DFT results

[rev-vdW-DF2//r2SCAN+rVV10] bare bixbyite In2O3(111), reaction In* + 3 HCl(g) + DME(g) → In vacancy holding 3 H + InCl3(DME)(g) (DME = 1,2-dimethoxyethane) at a top In atom (originally bonded to 5 O), 1.78 nm² cell (remark: not checked against measurements; the last uptake includes an O atom's return to its site): overall reaction energy per atom removed = -2.34 eV
[ωB97M(2)//PBE0-D3(BJ)] the gas-phase reaction Hdmap → CH3CHCHN(CH3)CH3 + H2O, Hdmap: 1-dimethylamino-2-propanol (remark: the same calculation in ωB97M-V missed its lab check on main-group barriers): activation enthalpy at 298 K (one step) = 281.3 kJ/mol
[ωB97M-V//ωB97X-D3(BJ)] the gas-phase ion-pair formation e⁻ + GeH3(OMe) → GeH3⁻ + OCH3⁺ (rearranged) + e⁻ (remark: not checked against measurements): thermochemical threshold energy at 0 K = 9.17 eV
[LAK on r2SCAN geometries] amorphous InGaZnO_x (In/Ga/Zn molar ratio 2/1/2), Zn atom (bonded to 4 O; 3.66 Å from the defect) at an O vacancy (charge 0; the missing O was bonded to 2 In and 2 Zn; nearest metals Zn at 1.6 Å, Zn at 1.7 Å, In at 1.9 Å, In at 2.6 Å and Ga at 3.4 Å) (remark: such values missed their lab check; a learned potential made the glass; the sign means little, as η is near 1): quadrupole coupling C_Q of ⁶⁷Zn = 26.9 MHz
[LC-ωPBE-D3(BJ)/SMD//B3LYP-D4] aqueous cleavage of the Ge-Si bond of GeH-Si at a corner of a ten-atom cage cut from silicon and capped with H, as on a (111) face, with Si elsewhere (a cluster model of SiGe) by HF, explicit solvation by 3 extra waters, 1 molar etchant, direct channel, not via an adduct (remark: this method missed its lab check; the change with temperature is unreliable; ωB97M-V's barriers for Ge and SiGe are far above those from measured etch rates): log10 of the Eyring rate per bond in s⁻¹ (80 °C, 1 mol/L of etchant) = -17.8
[optB88-vdW//rev-vdW-DF2] ligand-dissociation step Ru(cyclo[C(CHCH3)CHCHCHCHCH])(CH2CHCHCH2)* ⟶ Ru(CH2CHCHCH2)* + cyclo[C(CHCH3)CHCHCHCHCH]* at the Ru(0001) surface (remark: this method puts whole depositions too far uphill): reaction energy (each species adsorbed separately) = -0.39 eV
[PBEsol + Boltzmann transport with a constant mean free path] Ta3B2 [P4/mbm], r2SCAN-relaxed structure (remark: the same calculation in r2SCAN missed its lab check): ordinary weak-field Hall coefficient at 295 K (negative if electron-like) (field along a) = 2.92 ×10⁻¹⁰ m³/C, ordinary weak-field Hall coefficient at 295 K (negative if electron-like) (field along c) = 2.04 ×10⁻¹⁰ m³/C, ordinary weak-field Hall coefficient at 295 K (negative if electron-like) (averaged over directions) = 2.63 ×10⁻¹⁰ m³/C
[harmonic transition-state theory on optB88-vdW//rev-vdW-DF2] the reaction Ir(MeCp)(chd)* → Ir(chd)* + (MeCp)* on Ir(111) precovered with 3.7 NH per nm², 1.61 nm² cell, chd: 1,3-cyclohexadiene (remark: the same calculation in rev-vdW-DF2 missed its lab check on clean surfaces' barriers; the search may have missed a lower arrangement of the layer; any barrier to entering the layer is left out; DFT didn't follow the whole path; may be too fast, as any rise to the separated fragments isn't counted): log10 of the reaction probability per collision from the gas (300 °C, if the layer doesn't block it) = -4.4
[r2SCAN+rVV10] SF6 adsorbed on OH-terminated amorphous SiO2 (4.1 OH nm⁻²), adsorbed without dissociation, 0.69/nm² (remark: one small patch, and a learned potential made the glass; the surface is metastable, as it has a lower form): deformation energy of the surface = 0.00 eV, deformation energy of the adsorbate = 0.01 eV, interaction energy of the deformed adsorbate and surface = -0.42 eV, nonlocal dispersion term of the adsorption energy = -0.28 eV
[ωB97M-V/SMD//B3LYP-D4] transition state in the aqueous cleavage of the Si-H bond of Si(SiH3)3-H (a cluster model of silicon) by two HF, 3 further explicit waters, etchant at 1 mol/L, its parts already together, direct path with no adduct; at this point: Si-F forms, Si-H breaks and 5 H transfers: Si-H Wiberg bond order (bond to the leaving group) = 0.42, intrinsic atomic orbital charge on the central Si = 0.35 e, intrinsic atomic orbital charge on the leaving H = -0.29 e, Si-F Wiberg bond order (forming bond) = 0.36
[ωB97M-V/SMD//B3LYP-D4] hydrolysis of the Si–Ge bond in the SiGe cluster model SiH2(OH)-Ge(SiH3)3 by H2O in aqueous solution, 3 additional explicit water molecules, pure water, associative mechanism (remark: this method missed its lab check; the vibrations don't confirm a saddle): electronic energy of the first transition state relative to the separated reactants (Si-O forms) = 5.4 kJ/mol
[r²SCAN] low-density amorphous InGaZnO4 (4.75 g/cm³), O atom (bonded to 1 In and 2 Ga; to 1 In, 2 Ga and 1 Zn without the defect; 2.89 Å from the defect) at an O vacancy (charge +2; the missing O was bonded to 2 Ga and 1 Zn; nearest metals Ga at 2.5 Å, Ga at 2.9 Å, Zn at 3.0 Å, Ga at 3.6 Å and In at 3.8 Å) (remark: such values missed their lab check; a learned potential made the glass): quadrupole coupling C_Q of ¹⁷O = -3.78 MHz, field-gradient asymmetry η = 0.87
[PBEsol ΔSCF on r2SCAN+rVV10 geometries] Si-terminated bare CoSi2(111) surface (outermost trilayer Si-Co-Si), N atom (bonded to 2 C and Zr, and to Si of the surface; one of 3 alike) of intact adsorbed Zr(NMe2)4, areal coverage of 0.91 per square nanometer (remark: its lab check passed, but had no case like this): core-level N 1s binding energy (from the Fermi level, calibrated to one measured line) = 399.06 eV
[detailed balance with unit sticking on rev-vdW-DF2] CH3NCH2 on the Al/Sc-terminated (111) surface of Al3Sc (remark: this method missed its lab check on binding energies): log10 of the desorption rate constant in s⁻¹ (200 °C) = -3.4, log10 of the desorption rate constant in s⁻¹ (300 °C) = 0.3, log10 of the desorption rate constant in s⁻¹ (400 °C) = 2.8
[rev-vdW-DF2] clean Si(111)-2×2 with adatoms, band of the antisymmetric B-H stretch of BH2 bonded to Si (one mode per cell) at the reacting site after the step BH3(g) → BH2* + H* (at an adatom and the nearest rest atom (bare Si and bare Si)), computational cell 1.5 nm² in area (remark: the product may have lower forms): harmonic wavenumber = 2582 cm-1
[PBEsol ΔSCF on r2SCAN geometries] monoclinic gallium(III) oxide, gallium-site antimony, charge +2, on the Ga site with 6 O at 1.94 to 2.07 Å, atom: O with 2 Ga at 1.89 to 2.03 Å and 1 Sb at 1.97 Å, 2.0 Å from the defect (remark: such values missed their lab check): core-level O 1s binding-energy shift (relative to the same site in the perfect crystal) = 1.48 eV, core-level O 1s binding-energy shift (relative to the mean over O's sites in the perfect crystal) = 1.26 eV